First-principles data

Within PBEsol on HSE06 geometries, the model's 48 As atoms bonded to four Ga in the GaAs in a stack of pseudomorphic In0.5Ga0.5P/GaAs(001) (remark: atoms' shifts narrowly missed their lab check; one small model of the interface; the alloy is an ordered stand-in) is found to have a mean initial-state As 3d binding energy shift relative to the average in the GaAs interior of 0.00 eV, a lowest initial-state shift ΔEB of the As 3d level relative to its mean in the interior of the GaAs of -0.01 eV and a maximum initial-state chemical shift of the As 3d binding energy from its average inside the GaAs of 0.00 eV.
Within PBEsol on HSE06 geometries, the model's 4 As atoms bonded to two Ga, one Al and one As in the GaAs in a stack of Al2O3 on As-terminated GaAs(001) (remark: atoms' shifts narrowly missed their lab check; one small model of the interface) is found to have a mean initial-state As 3d binding energy shift relative to the average in the GaAs interior of 0.38 eV, a lowest initial-state shift ΔEB of the As 3d level relative to its mean in the interior of the GaAs of 0.29 eV and a maximum initial-state chemical shift of the As 3d binding energy from its average inside the GaAs of 0.54 eV.